DFT results

compound; symmetry; case; functional; result
triclinic CaZrPbO5; P-1; under uniaxial strain of +2.4% in the [100] direction, other dimensions fixed; DFT-r2SCAN; "nearest-neighbor distance averaged over all atoms 2.126 Å; minimum distance from Pb to its nearest neighbors 2.090 Å; longest Pb bond length in the first coordination shell 2.468 Å"
tetragonal ordered Sn0.25Ge0.125Si0.625; P-42m; under uniaxial strain of +4.5% in the [110] direction, other dimensions fixed; DFT-r2SCAN; "nearest-neighbor distance averaged over all atoms 2.474 Å; minimum distance from Sn to its nearest neighbors 2.584 Å; longest Sn bond length in the first coordination shell 2.614 Å"
monoclinic ordered Mg0.75Cd0.25O; C2/m; fixed Mg3ZnO4 cell; DFT-r2SCAN; "nearest-neighbor distance averaged over all atoms 2.046 Å; average nearest-neighbor distance at the 6-coordinate Cd site 2.227 Å"
tetragonal SrYNO; P4/mmm; fixed CaYNO cell; DFT-HSE06; "nearest-neighbor distance averaged over all atoms 2.417 Å; average nearest-neighbor distance at the 6-coordinate Sr site 2.423 Å"